Crystal	Symmetry	System	Method	Remark	Result
RbK3Te2Br8I4	Pm, monoclinic	-	r2SCAN	-	atomic volume 38.4 Å³/atom
HfZrTi2Te8	C2/m, monoclinic	-	MS-B86bl	doubtful: it includes the strain energy of another functional's geometry	alloy formation enthalpy from the P2/m parent compounds ZrTiTe4 and HfTiTe4 0.070 meV atom⁻¹
Ca2PtO4	Pbam, orthorhombic	-	PBEsol	doubtful	direction-averaged hole mass mh (harmonic mean) 2.010 m0
KSnH	P21/m	(010) surface, 13.7 Å film	sX-LDA	-	electron affinity χ 2.64 eV